DFT results

[HSE06 on r2SCAN+rVV10 geometries] polar Pca2₁ phase of ZrO2 doped with N on 3.12% of anion sites and compensated by vacancies on 1.56% of O sites, Zr32O61N2 cell, energetically most favorable orientation of this phase when held to the polar phase's (111) plane at 0% equibiaxial strain (remark: not checked against measurements): energy relative to the polar Pca21 film = 0.0 meV per formula unit
[DFT (PBEsol)] m-phase Hf0.5Zr0.5O2 (P21/c) with a tin content of 6.25% of all cations, Hf15Zr15Sn2O64 SQS supercell, one configuration, matched to the polar phase's (111) plane at -2% biaxial strain, own lowest-energy orientation (remark: not checked against measurements; the monoclinic phase is strongly distorted): energy relative to the polar Pca21 film = -8.0 meV per formula unit
[DFT (PBEsol)] antipolar orthorhombic (Pbca) Hf0.5Zr0.5O2 with Sc on 12.5% of the cation sites and compensating vacancies on 3.12% of the O sites, clamped to the polar phase's (001) plane at -2% biaxial strain, in its own lowest orientation, one quasi-random Hf14Zr14Sc4O62 cell (remark: not checked against measurements; the polar phase is strongly distorted): energy relative to the polar Pca21 film = -33.4 meV per formula unit
[DFT (PBEsol)] ZrO2 (polar orthorhombic Pca2₁) doped with Ba on 6.25% of the cation sublattice and charge-balanced by vacancies on 3.12% of O sites, Zr30Ba2O62 SQS supercell, one configuration, matched to the polar phase's (111) plane at +2% biaxial strain, own lowest-energy orientation (remark: not checked against measurements; the polar phase is strongly distorted; the best-oriented polar phase is strongly distorted): energy relative to the polar Pca21 film = 0.0 meV per formula unit
[DFT (PBEsol)] HfO2 with the monoclinic P21/c structure and dual cation substitution by Y (6.25%) and Ta (6.25%), Hf28Y2Ta2O64 SQS supercell, one configuration, matched to the polar phase's (001) plane at 0% biaxial strain, own lowest-energy orientation (remark: not checked against measurements): energy relative to the polar Pca21 film = -47.7 meV per formula unit
[HSE06 on r2SCAN+rVV10 geometries] Sn:HfO2 in the non-polar Pbcn phase, 6.25% Sn on cation sites, Hf30Sn2O64 SQS supercell, one configuration, matched to the polar phase's (001) plane at 0% biaxial strain, own lowest-energy orientation (remark: not checked against measurements): energy relative to the polar Pca21 film = -15.0 meV per formula unit
[r2SCAN meta-GGA] Ti:Hf0.5Zr0.5O2 in the antipolar Pbca phase, 12.5 cation% Ti, Hf14Zr14Ti4O64 SQS supercell, one configuration, matched to the polar phase's (001) plane at -2% biaxial strain, own lowest-energy orientation (remark: not checked against measurements): energy relative to the polar Pca21 film = -19.4 meV per formula unit
[r2SCAN meta-GGA] Hf0.5Zr0.5O2 in the monoclinic P21/c structure with 3.12% O-site vacancies, uncompensated, Hf16Zr16O62 SQS supercell, one configuration, matched to the polar phase's (111) plane at 0% biaxial strain, own lowest-energy orientation (remark: not checked against measurements; the monoclinic phase is strongly distorted): energy relative to the polar Pca21 film = 34.0 meV per formula unit
[r2SCAN meta-GGA] ZrO2 (polar orthorhombic Pca2₁) doped with Lu on 6.25% of the cation sublattice and charge-balanced by vacancies on 1.56% of O sites, Zr30Lu2O63 SQS supercell, one configuration, matched to the polar phase's (111) plane at +2% biaxial strain, own lowest-energy orientation (remark: not checked against measurements): energy relative to the polar Pca21 film = 0.0 meV per formula unit
[DFT-LDA] antipolar Pbca phase of Hf0.5Zr0.5O2, Hf16Zr16O64 SQS supercell, one configuration, matched to the polar phase's (101) plane at +2% biaxial strain, own lowest-energy orientation (remark: not checked against measurements): energy relative to the polar Pca21 film = -7.7 meV per formula unit
[HSE06 on r2SCAN+rVV10 geometries] Hf0.5Zr0.5O2 (polar orthorhombic Pca2₁) doped with Sr on 3.12% of the cation sublattice and charge-balanced by vacancies on 1.56% of O sites, Zr16Hf15SrO63 SQS supercell, one configuration, matched to the polar phase's (001) plane at +3% biaxial strain, own lowest-energy orientation (remark: not checked against measurements): energy relative to the polar Pca21 film = -24.6 meV per formula unit
[DFT-LDA] t-HfO2:Lu (P42/nmc) with 6.25% Lu on the cation sublattice and 1.56% charge-compensating V_O on the O sublattice, Hf30Lu2O63 SQS supercell, one configuration, matched to the polar phase's (111) plane at +2% biaxial strain, own lowest-energy orientation (remark: the same calculation in r2SCAN+rVV10 missed its lab check; the tetragonal cell is distorted, and is tetragonal only on average): energy relative to the polar Pca21 film = 11.8 meV per formula unit